Calculated properties

| Crystal | Space group | Theory | Remark | Magnetic moment [μ_B/atom] |
|---|---|---|---|---|
| Au$_{2}$Ba$_{3}$Cu$_{2}$ | Imm2, orthorhombic | DFT (PBE) | - | 0.00 |
| Cs$_{5}$GdO$_{4}$ | Pmmn, orthorhombic | r2SCAN meta-GGA | the magnetic order is undecided | 0.70 |